DFT results

Task: estimate the DFT (r2SCAN) result for a single layer of SnS-type SnS (at -2% biaxial strain, in a form that is relaxed from a start with the two planes slid opposite ways, and the metals close together between the chalcogens, on the polar form's lattice) (remark: not checked against measurements).
Answer: energy relative to the polar form 379.84 meV per 4-atom cell